Simulation summary

| Formula | Space group | Case | Method | Remark | Result | lab value |
|---|---|---|---|---|---|---|
| YAuGe(10-12) surface | P63mc | - | RPBE | - | RPBE ΔE_ads(*H) -0.43 eV; CH3 adsorption energy (RPBE) 0.47 eV; ΔE(*H) − ΔE(*CH3) (GGA-RPBE) -0.90 eV | - |
| Mg4Ga6Se13 | I-43m | (110) surface | r²SCAN+rVV10 | may be polar | specific surface energy 0.49 J/m2 | - |
| Ba2BiInSe5 | Cmc21 | - | r²SCAN+rVV10 | - | calculated bandgap energy 1.41 eV | optical gap = 1.4 eV (powder, 298 K, diffuse reflectance) |
| TaVC2 | P63/mmc | - | a learned potential, on a structure that the potential relaxed and DFT didn't | - | volume after relaxation with a machine-learning interatomic potential instead of DFT 9.99 Å³/atom; formation energy from a machine-learning potential on its own relaxed structure without DFT relaxation -0.564 eV per atom; MLIP energy above competing phases (MLIP-relaxed structure, no DFT relaxation) 69 meV atom⁻¹ | - |
| Ba5SrMg2Si4O16 | P2/c | - | r2SCAN meta-GGA | - | volume per atom 14.1 Å³/atom | - |
| PdSeO4 | C2/c | - | r²SCAN+rVV10 | - | volume per atom 14.0 Å³/atom | - |
| LiNbO2 | P63/mmc | - | r2SCAN meta-GGA | - | mean surface energy of the equilibrium morphology 1.60 J/m2; largest {hkl} Wulff area fraction 40 %; particle flatness (Wulff model) 1.5; elongation ratio of the Wulff shape 1; sphericity of the Wulff shape 0.87; energy of formation for a particle 5 nanometres in size -2.476 eV per atom | - |
| Rb5CuSb2 | R-3m | - | r²SCAN+rVV10 | - | magnetic moment 0.00 Bohr magnetons per atom | - |